crystal; case; functional; remark; Gibbs energy of the reactant complex relative to the separated reactants (25 °C) [kJ/mol]; Gibbs energy of the first transition state relative to the separated reactants (Si-F forms, 25 °C) [kJ/mol]; Gibbs energy of the first intermediate relative to the separated reactants (adduct, 25 °C) [kJ/mol]; Gibbs energy of the second transition state relative to the separated reactants (H transfer, 25 °C) [kJ/mol]; Gibbs energy of the second intermediate relative to the separated reactants (adduct, 25 °C) [kJ/mol]; Gibbs energy of the third transition state relative to the separated reactants (Si-N breaks, 25 °C) [kJ/mol]
Si–N bond-breaking reaction between HF2⁻ and a cluster mimicking silicon nitride (Si(OH)3-N(SiH3)2) under aqueous conditions; 3 further explicit waters, etchant at 1 mol/L, associative path; r2SCAN-D4/SMD//B3LYP-D4; this method missed its lab check; -0.2; 43.2; 22.8; 49.4; 17.6; 18.3